Calculated properties

TASK run on oxygen vacancy (V_O) in the vicinity of the β-Ga2O3(010)/amorphous SiO2 interface, 0.9 Å from interface 1 on the β-Ga2O3 side, 3-fold Ga-coordinated site (remark: one site in one model; shallow levels aren't counted) finished: stable charge with the Fermi level at the VBM of β-Ga2O3 = 2 e, thermodynamically stable charge state with Fermi level at the conduction band edge of β-Ga2O3 = 0.00 e
r²SCAN run on V_O + H near the interface of amorphous Al2O3 on beta-Ga2O3(-201), site 3.3 Å deep in the β-Ga2O3 layer from interface 1 (remark: one site in one model; shallow levels aren't counted; the passivant doesn't stay bonded at the defect) finished: stable charge with the Fermi level at the VBM of β-Ga2O3 = 3 e, thermodynamically stable charge state with Fermi level at the conduction band edge of β-Ga2O3 = 1 e